DFT results

Compound & Space group & System & Method & Remark & Result & experiment \\
\hline
RbSrCl3 & Pnma & (001) surface, 15.2 Å film & HISS & - & ionization potential 8.22 eV & - \\
Ti$_{3}$HfC$_{2}$As$_{2}$(11$\bar{2}$0) surface & No. 156 & slab thickness = 8.0 Å & hybrid DFT (HSE06) & - & computed band gap 0.00 eV & - \\
AlMoSr$_{2}$O$_{6}$ & No. 225 & neutral O self-interstitial, calculated in a cell of 40 atoms & HSE12 & - & net spin moment of the cell 2 μB; largest spin moment on one atom 0.595 μB & - \\
Bi$_{2}$Hg$_{4}$KAs & No. 123 & - & WC & - & volume 29.3 Å³/atom & - \\
Nb$_{24}$Te$_{7}$Br & No. 146 & near configuration & hybrid DFT (HSE06) & - & density of states within about 0.4 eV of the Fermi level 0.461 states/eV per atom & - \\
Zr$_{6}$Hf$_{3}$N & No. 36 & - & r2SCAN-L & doubtful: it includes the strain energy of another functional's geometry & formation energy -0.41 eV/atom & - \\
Co$_{3}$ZrSc$_{2}$ & No. 123 & - & DFT (PBEsol) & - & transverse speed of sound in a polycrystal 2.992 km/s; elastic Debye temperature 403.5 K & - \\
Ga$_{9}$TiSc$_{2}$ & No. 123 & Al atom occupying a Ga lattice site (site 4 of 4), 1/18 substitution & DFT (r2SCAN) & - & substitution energy -0.05 eV & - \\
InAl$_{3}$NPAs$_{2}$ & No. 25 & - & DFT (r2SCAN) & - & volume 19.9 Å³/atom & - \\
Al$_{2}$CuAgTi$_{2}$ & No. 38 & neutral vacant Ag site (12-fold site), 36-atom supercell, elemental reference states & DFT (PBEsol) & - & formation energy 1.22 eV & - \\
ZnCoSb & No. 216 & neutral vacant Co site, calculated in a cell of 24 atoms & DFT (r2SCAN) & - & mean outward shift of the defect site's first shell of neighbours -0.012 Å; largest shift of a host atom 0.044 Å & - \\
SrTiN2 & P4/nmm & (100) surface, 17.3 Å film & DFT (r2SCAN) & - & ionization potential 3.56 eV & - \\
Zn$_{3}$MgHg$_{2}$SSe$_{5}$ & No. 8 & - & DFT (r2SCAN) & - & hole mass (harmonic mean over directions) 0.268 m_e; energy of mixing from Hg2Zn4SSe5 and Hg2Mg4SSe5 in the Cm structure 1.514 meV/atom & - \\
SrMg3Cu & P21/m & neutral Sr vacancy, 60-atom cell & hybrid DFT (HSE06) & - & density of states within about 0.4 eV of the Fermi level 0.462 states/eV per atom & - \\
Tl$_{3}$Ag$_{2}$NaS$_{6}$ & No. 12 & - & hybrid DFT (HSE06) & doubtful: the reference from which the result counts may be unsound & energy of mixing from AgTlS2 and NaTlS2 in the R-3m structure 1.083 meV/atom & - \\
InGa2BAs4 & R3m & Zn substituting for In, 1 in 4 & DFT (r2SCAN) & - & density of states within about 0.4 eV of the Fermi level 0.100 states/eV per atom & - \\
titanium trisulphide & No. 11 & Te atom occupying a S lattice site (site 2 of 3), 1/24 substitution & rev-vdW-DF2 & - & computed widest gap near the Fermi level 0.294 eV; computed gap between filled and empty levels 0.294 eV & undoped TiS3 (P21/m): band gap = 1.3 eV \\
TiWO$_{4}$ & No. 18 & - & DFT (r2SCAN) & - & density of states within about 0.4 eV of the Fermi level 0.563 states/eV per atom & - \\
HgGa4Sb4Te & R3m & - & SevenNet-l3i5 (machine-learned potential) & without LO-TO splitting & highest zone-center phonon 173 cm-1 & - \\
Sn$_{2}$PbSSe$_{2}$(110) surface & No. 139 & slab thickness = 5.9 Å & PET-OMat-S (machine-learned potential) & - & surface energy 0.06 J/m2 & - \\
CuSr$_{2}$LiO$_{4}$ & No. 123 & - & PBEsol+SOC & - & computed gap between filled and empty levels 0.186 eV & - \\
ordered Mg$_{0.4}$Zn$_{0.6}$S(100) surface & No. 44 & slab thickness = 7.7 Å & hybrid DFT (HSE06) & - & computed smallest direct gap 3.919 eV & - \\
In$_{5}$P$_{2}$AsSb$_{2}$(100) surface & No. 44 & slab thickness = 6.5 Å & HISS & doubtful: it includes the strain energy of another functional's geometry & surface energy 0.61 J/m2 & - \\
Sr2PtZn3Ga4 & C222 & Al substituting for Zn (5-fold site), 1 in 9 & vdW-DF-cx & - & density of states within about 0.4 eV of the Fermi level 0.423 states/eV per atom & - \\
RhNi3 & Pmmn & (001) surface, 8.8 Å film & DFT (r2SCAN) & - & computed band gap 0.00 eV & - \\
Pd$_{5}$Fe$_{4}$ & No. 139 & - & DFT (PBEsol) & - & lowest optical phonon at the zone centre (negative if imaginary) 65.67 cm⁻¹ & - \\
V3Mo5N8 & P-3m1 & S substituting for N (next to 3 Mo and 3 V), 1 in 16 & DFT (r2SCAN) & - & density of states within about 0.4 eV of the Fermi level 0.445 states/eV per atom & - \\
InCu$_{2}$BSe$_{4}$ & No. 82 & Br atom occupying a Se lattice site, 1/20 substitution & r2SCAN+D3(BJ)-ATM & - & net spin moment of the cell 0.926 μB; largest spin moment on one atom 0.312 μB & - \\
Ag$_{3}$SeF$_{2}$(010) surface & No. 71 & slab thickness = 7.7 Å & TM & doubtful & work function 5.00 eV & - \\
Mo$_{2}$ZrHf$_{3}$Ge$_{4}$ & No. 38 & - & optB86b-vdW & doubtful: it includes the strain energy of another functional's geometry & energy of mixing from Hf2MoGe2 and Zr2MoGe2 in the P4/mbm structure -0.179 meV/atom & - \\
lithia(010) surface & No. 62 & slab thickness = 6.2 Å & PBEsol+D3 & - & ionization potential 3.83 eV & - \\
VMg$_{5}$O$_{6}$ & No. 12 & - & DFT (PBEsol) & - & largest spin moment on one atom 2.287 μB & - \\